Calculated properties

Within rVV10, neutral sulfur on the rhenium site (site 1 of 2) in Re$_2$Mo$_3$S$_7$Te$_3$ in Cm (30-atom cell) is found to have an electronic DOS in a window of about ±0.4 eV centered on the Fermi energy of 0.232 states/eV per atom.

Within HSE, Ru substituting for Mn in MnAl12 in Im-3 (1 in 4) is found to have an electronic DOS in a window of about ±0.4 eV centered on the Fermi energy of 0.225 states/eV per atom.

A tungsten substitutional on hafnium in Ga$_5$RuHf in P4/mmm (1 in 4) was studied in OFR2, where its electronic DOS in a window of about ±0.4 eV centered on the Fermi energy equals 0.378 states/eV per atom.

SnPdY in P31m was studied in r²SCAN+SOC, where its electronic DOS in a window of about ±0.4 eV centered on the Fermi energy equals 0.377 states/eV per atom.

Pt4GaSn in P4/mmm was studied in GGA-PBEsol, where its electronic DOS in a window of about ±0.4 eV centered on the Fermi energy equals 0.351 states/eV per atom.

AlGaPt$_2$Zr$_2$ in P$\bar{6}$m2 was studied in HSE12, where its electronic DOS in a window of about ±0.4 eV centered on the Fermi energy equals 0.501 states/eV per atom.

Within GGA-PBEsol, Cd substituting for Cu in Cu2InFeSe4 in I-42m (1 in 8) is found to have an electronic DOS in a window of about ±0.4 eV centered on the Fermi energy of 0.483 states/eV per atom, a near-E$_F$ spin polarization of -27.06 %, a net spin magnetisation per cell of 16.27 μB and a largest single-site spin moment (m$_{max}$) of 3.155 μB.

In$_2$ZrSc$_9$ in P4/mmm was studied in r²SCAN, where its electronic DOS in a window of about ±0.4 eV centered on the Fermi energy equals 1.282 states/eV per atom.

A cadmium substitutional on gold (site 1 of 3) in Au$_5$Ni$_3$ in Cmmm (1 in 20) was studied in r²SCAN, where its electronic DOS in a window of about ±0.4 eV centered on the Fermi energy equals 0.909 states/eV per atom, its near-E$_F$ spin polarization equals -57.51 %, its net spin magnetisation per cell equals 5.402 μB and its largest single-site spin moment (m$_{max}$) equals 0.768 μB.

Ti$_4$C$_3$O in Cmmm was studied in AM05, where its electronic DOS in a window of about ±0.4 eV centered on the Fermi energy equals 0.323 states/eV per atom.

Within GGA-PBEsol, a neutral missing magnesium atom (site 5 of 5) in ScMg$_{15}$ in P$\bar{6}$m2 (48-atom cell) is found to have an electronic DOS in a window of about ±0.4 eV centered on the Fermi energy of 0.502 states/eV per atom.

I substituting for Te in V3Te in Pm-3n (1 in 8) was studied in HSE, where its electronic DOS in a window of about ±0.4 eV centered on the Fermi energy equals 0.481 states/eV per atom.